DFT results

Crystal  Symmetry  Case  Method  Remark  Result
(111)-oriented L12 AuAg3 surface  Pm-3m, cubic  4.8 Å thick  PBE+D4  doubtful  electronic density of states near the Fermi level (within about 0.2 eV) 0.281 states/eV per atom
CuO  P42/mmc  (101) surface, 5.0 Å film  LDA+U  -  electronic density of states near the Fermi level (within about 0.2 eV) 0.547 states/eV per atom
(11-20)-oriented NiAl6 surface  R-3m, rhombohedral  7.0 Å thick  r2SCAN  -  electronic density of states near the Fermi level (within about 0.2 eV) 0.406 states/eV per atom
(111)-oriented Au surface  -  14.5 Å thick  revPBE  -  electronic density of states near the Fermi level (within about 0.2 eV) 0.262 states/eV per atom
Ag3Zn  -  (111) film, about 9 Å thick  PBE  doubtful  electronic density of states near the Fermi level (within about 0.2 eV) 0.342 states/eV per atom
PtCdSb3  I4mm, tetragonal  2D sheet, N = 3 layers  LDA (VWN)  -  electronic density of states near the Fermi level (within about 0.2 eV) 0.521 states/eV per atom
PtTe  R-3m, rhombohedral  2D sheet, N = 2 layers  LDA  -  electronic density of states near the Fermi level (within about 0.2 eV) 0.473 states/eV per atom
AuBe  P213  (001) surface, 4.7 Å film  PBE  -  electronic density of states near the Fermi level (within about 0.2 eV) 0.287 states/eV per atom
(010)-oriented NiCu5 surface  C2/m, monoclinic  3.6 Å thick  PBEsol  doubtful  electronic density of states near the Fermi level (within about 0.2 eV) 0.436 states/eV per atom
NbWSi4  C2/m  (100) surface, 16.0 Å film  PBE  -  electronic density of states near the Fermi level (within about 0.2 eV) 0.442 states/eV per atom
Mn2RuGe  Ama2  (100) surface, 6.1 Å film  PBEsol  -  electronic density of states near the Fermi level (within about 0.2 eV) 1.019 states/eV per atom; spin polarisation near the Fermi level 20.25 %; largest local spin magnetic moment μ_spin 3.039 Bohr magnetons
(100)-oriented WMo2 surface  Fmmm, orthorhombic  6.3 Å thick  r2SCAN  -  electronic density of states near the Fermi level (within about 0.2 eV) 1.119 states/eV per atom